First-principles data

| formula | case | functional | remark | result |
|---|---|---|---|---|
| free-standing h-BN monolayer with one B vacancy and one In adatom, at 4% biaxial tensile strain | adsorbed state, 71-atom supercell of the sheet | r2SCAN+rVV10 | - | highest occupied level relative to vacuum on the atom side -5.83 eV; LUMO level, with the atom-side vacuum level as zero -3.16 eV |
| pristine monoclinic ZrO2(-111) | surface Zr atom (bonded to 6 O, and to Cl of the adsorbate; 1.3 Å below the adsorbate-free surface's top heavy atom; one of 4 alike) beside reacted WCl6 (split into Cl5W (on O and Zr) and Cl (on Zr)), coverage 0.75 × 10¹⁴ cm⁻² | HSE06 ΔSCF on r2SCAN+rVV10 geometries | its lab check passed, but had no case like this; its calibration, in a metal, may not carry over; other products may be lower; less sure for a transition metal in a compound | binding energy Eb of the zirconium 3d5/2 level with respect to the vacuum level of the surface without adsorbates (calibrated to one measured line) 186.77 eV |